First-principles data

| Crystal | Symmetry | System | Functional | Remark | Result |
|---|---|---|---|---|---|
| Mg14YSn | P-6m2 | neutral Mg vacancy (next to 10 Mg and 2 Y), 32-atom cell | rMS-RPBEl | - | density of states within about 0.4 eV of the Fermi level 0.520 states/eV per atom |
| ordered Zr₀.₆₂₅Ti₀.₃₇₅N | P4/mmm | - | SOGGA | doubtful: it includes the strain energy of another functional's geometry | energy of formation -1.90 eV/atom |
| Ti₂NiPtAl₁₀ | I4/mmm | - | HSEsol | - | theoretical band gap 0.00 eV |
| Y₂Pt₆Al(001) surface | C2/m | 18.0-Å-thick slab | r2SCAN meta-GGA | - | density of states within about 0.2 eV of the Fermi level 0.434 states/eV per atom |
| TaNb₂(010) surface | Cmmm | 20.8-Å-thick slab | HSE06 hybrid DFT | doubtful: it includes the strain energy of another functional's geometry | surface energy 2.49 J/m2 |
| SrZnIn₃ | Fmm2 | - | vdW-DF3-opt1 | - | density of states within about 0.4 eV of the Fermi level 0.313 states/eV per atom |
| Ca₅Ge₃O | Fmmm | In_Ge (site 3 of 3), 1 out of 12 | DFT (PBEsol) | - | density of states within about 0.4 eV of the Fermi level 0.539 states/eV per atom |
| SrLaAs₂O₈ | I4̄ | Srᵢ⁰, 24-atom supercell, referenced to the pure elements | DFT (PBEsol) | - | defect formation energy -4.56 eV |
| Mn₂HfSnO₆ | R3 | In_Mn (6-fold site), 1 out of 8 | DFT (PBEsol) | - | substitution energy 1.21 eV |
| VPd₅As | P4/mmm | Sb_As, 1 out of 4 | HSE06 hybrid DFT | doubtful: it includes the strain energy of another functional's geometry | substitution energy 0.30 eV |
| Y₅ZrN₆ | C2/m | - | r2SCAN meta-GGA | - | lattice constant a 5.917 Å; lattice constant b 10.25 Å; lattice constant c 5.915 Å |
| K3BP2 | C2/c | neutral P vacancy, 24-atom cell, from the pure elements | r2SCAN meta-GGA | - | defect formation energy 3.79 eV |
| Tl₂CdSiTe₄ | I4̄2m | - | DFT (PBEsol) | - | mean electron mass 0.32 m_e |
| ordered PbSe₀.₅Te₀.₅(110) surface | P2/m | 11.5-Å-thick slab | DFT (PBEsol) | - | electron affinity 4.14 eV |
| AgZn₄(001) surface | Immm | 13.6-Å-thick slab | r2SCAN meta-GGA | - | work function 4.12 eV |
| RhAg2F8 | C2/m | - | DFT (PBEsol) | - | net moment 0.14 μB/atom |